Simulation summary

Compound  Case  Method  Remark  (0/-1) charge transition level above the VBM of Si₀.₇₅Ge₀.₂₅ [eV]  (0/-2) charge transition level above the VBM of Si₀.₇₅Ge₀.₂₅ [eV]
interstitial O near the interface of SiO₂ on Si₀.₇₅Ge₀.₂₅(001) strained to Si  0.8 Å into the Si0.75Ge0.25 from interface 2, bonded to 2 Si at charge 0, bonded to 2 Si at charge -2  HISS  one site in one model; one charge is only metastable; its rebonding leaves an atom further out short of a bond; the same calculation in HSE06 missed its lab check  4.75  2.76